Computed values

[r2SCAN+D3(BJ)] Sc3AgAl3Ge2 (10-10) (space group P-62m), 17.5 Å film: density of states within about 0.2 eV of the Fermi level = 0.457 states/eV per atom
[TPSS] Zr2NbMo3N6 (space group P312), Hf-on-Zr substitution (site 1 of 2), 1 in 6 (remark: doubtful: it includes the strain energy of another functional's geometry): substitution energy = -0.08 eV
[r²SCAN] NbMoSi (space group P31m): lattice constant a = 6.918 Å, lattice constant c = 3.337 Å
[r2SCAN-L] CoNb3S6 (space group P6322): density of states within about 0.4 eV of the Fermi level = 0.477 states/eV per atom
[HSE06] Hg6SSe5 (space group P1), P-on-Se substitution (site 5 of 5), 1 in 10 (remark: doubtful: it includes the strain energy of another functional's geometry): substitution energy = 1.75 eV
[PBEsol] NbRhNi2 (space group Pmmn): bulk modulus = 248 GPa
[r²SCAN] BaRh6Ge4 (space group P-6m2), neutral Ba-on-Rh antisite (5-fold site), 33-atom cell, from the pure elements: formation energy = 4.55 eV
[PBEsol] Ti2PdNi2 (100) (space group P4/mbm), 13.5 Å film: density of states within about 0.2 eV of the Fermi level = 0.767 states/eV per atom